DFT results

Formula & Space group & Case & Method & Remark & Result \\
\hline
NH$_3$* → NH$_2$* + H* on acac-precovered Ru(0001) (1.9 acac/nm²) & - & 1.59 nm² cell, acac: acetylacetonate & r2SCAN+rVV10//rev-vdW-DF2 & the same calculation in rev-vdW-DF2 missed its lab check on clean surfaces' barriers; the barrier may be too high, as the path starts above the reactants' lowest state; any barrier to entering the layer is left out & energy of the transition state relative to the gas-phase reactant 0.11 eV \\
W & Im-3m & Mo$_\text{W}$ defect & r2SCAN + defect scattering theory & spin-orbit coupling would change it & residual resistivity in the dilute limit 0.066 μΩ cm per at.% \\
a-SiO$_2$ terminated by OH at an areal density of 4.1 nm⁻² & - & band of the rock of CH3 bonded to C (mixed with the C-C stretch of CH3 bonded to C; the higher in wavenumber of 2 such; 2 modes per cell) at the reacting site after the step O-H* + O-Hf(NEtMe)3* → (O)2Hf(NEtMe)2* + HNEtMe (earlier: Hf(NEtMe)4 binds at O-H and loses NEtMe as HNEtMe), 1.5 nm² cell & rev-vdW-DF2 & not checked against measurements; one small patch, and a learned potential made the glass; the product may have lower forms & infrared intensity (per cell, field normal to the surface) 4.2 km/mol \\
monoclinic (P21/c) Hf0.5Zr0.5O2 with La on 3.12% of the cation sites and F on 1.56% of the anion sites & - & stress-free, one quasi-random Zr16Hf15LaO63F cell & r2SCAN meta-GGA & not checked against measurements & mean optical permittivity 4.67 \\
a-In$_2$O$_3$ & - & O atom (bonded to 4 In; 3.14 Å from the defect) at interstitial H (charge +1; as a hydroxyl; nearest metals In at 2.5 Å, In at 2.6 Å, In at 2.9 Å, In at 3.1 Å and In at 3.3 Å) & r2SCAN meta-GGA & such values missed their lab check; a learned potential made the glass; the structure isn't a minimum in HSE06; the sign means little, as η is near 1 & quadrupole coupling C_Q of ¹⁷O 1.71 MHz; field-gradient asymmetry η 0.97 \\
Si3Ge (P-4m2) with Ga on 3.12% of the Ge sites (3.8×10²⁰ cm⁻³) & - & ordered alloy, periodic array of neutral dopants, at the undoped r2SCAN lattice, no spin-orbit coupling & r2SCAN meta-GGA & not checked against measurements & band velocity relative to the undoped band's (corrected for the array's band folding, at the Fermi surface) 0.98; spectral weight kept by the unfolded band (at the Fermi surface) 93 %; share of the band on Ga (at the Fermi surface) 3.6 %; share of the band on the replaced atom before doping (at the Fermi surface) 1.1 % \\
gas-phase reaction Ru(MeCp)(dmpd) + NH3 → Ru(MeCp)(NH2) + Hdmpd & - & dmpd: 2,4-dimethylpentadienyl & r2SCAN-D4//PBE0-D3(BJ) & not checked against measurements; the saddle lies below the separated products; the barrier from the reactants' complex may be much higher & activation enthalpy at 298 K (one step, from separated reactants) 66.9 kJ/mol \\
vacancy of W in free-standing monolayer WSSe (Janus 2H) & - & - & r2SCAN+rVV10 & - & most stable charge with Fermi level in mid gap 0.00 e \\
zinc-blende BP & F-43m & Ge$_\text{B}$ defect, charge +1, no free-carrier scattering, 1e20 defects/cm³ & HSE06 (partly with r2SCAN force constants) + T-matrix and Boltzmann transport & the same calculation in r2SCAN missed its lab check on dopants that give free carriers; from a small supercell, whose images affect the defect strongly & lattice thermal conductivity at 200 K 290 W/(m K); lattice thermal conductivity at 400 K 141 W/(m K); lattice thermal conductivity at 600 K 99.5 W/(m K) \\
diamond cubic Si & Fd-3m & Cr on Si's site, charge 0, spin 1, about Td symmetry, nucleus: Si with 4 Si at 2.35 to 2.36 Å, 5.95 Å from the atom with the most spin, mean of 12 alike & PBEsol on HSE06 geometries & may be spin-contaminated & net spin on the atom (in its Voronoi cell) -0.009 electrons \\
formation of C3H5⁻ (allyl anion) and neutral Ca by DEA to gaseous Ca(allyl) & - & - & B2GP-PLYP-D3(BJ)//ωB97X-D3(BJ) & not checked against measurements & thermochemical threshold energy at 0 K 1.00 eV \\
amorphous InGaZnO4 & - & In atom (bonded to 5 O; to 6 O without the defect; 2.34 Å from the defect) at an O vacancy holding one H (charge +1; as H on metal; the missing O was bonded to 3 In and 1 Ga; nearest metals In at 2.1 Å, In at 2.2 Å, Ga at 2.3 Å, In at 2.3 Å and Ga at 3.3 Å) & HSE06 on r2SCAN geometries & such values missed their lab check, which had only other elements; a learned potential made the glass & quadrupole coupling C_Q of ¹¹⁵In -156 MHz \\